Calculated properties

| compound | symmetry | system | method | remark | result | measured |
|---|---|---|---|---|---|---|
| L12 MnPt3 | Pm-3m | Fe substituting for Mn, 1 in 8 | HSE12s | - | degree of spin polarisation around EF 7.15 %; net spin magnetisation per cell 43.1 Bohr magnetons; highest spin moment of any atom 4.429 Bohr magnetons | - |
| rock-salt InSe | - | Gd_In, 1 of 16 replaced | r2SCAN | doubtful: it includes the strain energy of another functional's geometry | substitutional energy -3.03 eV | - |
| (110)-oriented ScAuAg surface | P4/mmm | film thickness 5.0 Å | r2SCAN | - | theoretical energy band gap 0.00 eV | - |
| (101)-oriented CaRhSi surface | P4/nmm | film thickness 14.0 Å | r2SCAN+SOC | - | workfunction 4.24 eV | - |
| (10-10)-oriented MnCoGe surface | P-62m | film thickness 21.0 Å | PBEsol | - | density of states N(E) averaged over approximately EF ± 0.2 eV 0.619 states/eV per atom; degree of spin polarisation around EF -27.58 %; highest spin moment of any atom 3.421 Bohr magnetons | - |
| (110)-oriented wolframite-type FeMoO4 surface | - | film thickness 7.1 Å | PBEsol | - | surface formation energy 1.18 J/m^2 | - |
| ScRhCu2 | I4/mmm | - | PBEsol | without LO-TO splitting | ω_max(Γ) 261 1/cm | - |
| Sr3NiAl3Ge2 | P31m | neutral Al interstitial, 27-atom cell, from the pure elements | mBEEF | doubtful: it includes the strain energy of another functional's geometry | formation energy -0.14 eV | - |
| BaPtAuAs2 | P4/nmm | neutral V_Au, 30-atom simulation cell, with respect to the elemental phases | PBEsol | - | formation energy 0.38 eV | - |
| Ti4GaGe7 | C2 | Al substituting for Ge (site 1 of 5), 1 in 28 | r2SCAN | - | substitutional energy -0.03 eV | - |
| Al4Ti2C5 | R-3m | - | SCAN | - | density of states N(E) averaged over approximately EF ± 0.4 eV 0.171 states/eV per atom | - |
| (100)-oriented YB2C surface | Pbam | film thickness 13.4 Å | LDA | - | density of states N(E) averaged over approximately EF ± 0.2 eV 0.198 states/eV per atom | - |
| BaZn2Sb2 | - | slab model of the (100) surface, approximately 13 Å thick, indexed in the unit cell of the ordered structure | PBEsol | - | theoretical energy band gap 0.00 eV | - |
| KMnF3 | - | slab model of the (100) surface, thickness ≈ 9 Å, Cl substituted for the outermost F | LDA | - | highest spin moment of any atom 4.578 Bohr magnetons | - |
| InAl2As3 | Pmn21 | - | HLE17 | - | me* 0.09 m₀ | - |
| ordered MgS0.6Te0.4 | Immm | - | PET-OMat-S (machine-learned potential) | - | formation energy from the elements -1.12 eV per atom | - |
| ScPdSi | P31m | Ta_Sc, 1 of 9 replaced | LDA | - | density of states N(E) averaged over approximately EF ± 0.4 eV 0.534 states/eV per atom | - |
| Ca5PdGa2 | Fmmm | Cd_Ga, 1 of 8 replaced | HSE06 | doubtful: it relaxed to a cell whose proportions differ from the given one's by over 8% | density of states N(E) averaged over approximately EF ± 0.4 eV 0.601 states/eV per atom | - |
| Y2CuNi3Ge4 | P-4m2 | - | r2SCAN+SOC | - | density of states N(E) averaged over approximately EF ± 0.4 eV 0.423 states/eV per atom | - |
| Ruddlesden–Popper Sr3Ti2O7 | I4/mmm | Si_Ti, 1 of 8 replaced | B1WC | - | theoretical maximum bandgap in the neighbourhood of the Fermi energy 3.189 eV; theoretical HOMO-LUMO energy gap ΔEHL 3.189 eV | undoped Sr3Ti2O7 (layered perovskite, I4/mmm): band gap = 3.2 eV |
| m-LaNbO4 | - | Ag_Nb, 1 of 4 replaced | HSE06 | - | substitutional energy 14.53 eV | - |
| Mg3YCu8 | Cm | neutral Mg-on-Cu antisite (site 4 of 4), 36-atom cell, from the pure elements | HSE06 | doubtful: it includes the strain energy of another functional's geometry | formation energy 0.55 eV | - |
| CaIrInGa2Al | Pmma | Na_Ca, 1 of 4 replaced | PET-OMAD-S (machine-learned potential) | - | substitutional energy 1.43 eV | - |
| chalcopyrite CuAlSe2 | I-42d | Ti substituting for Cu, 1 in 10 | PBEsol | doubtful: the moment doesn't fit the electron count, so bands are partly filled on this k-mesh | theoretical maximum bandgap in the neighbourhood of the Fermi energy 0.934 eV; theoretical HOMO-LUMO energy gap ΔEHL 0.000 eV | undoped CuAlSe2 (chalcopyrite, I-42d): band gap = 2.71 eV |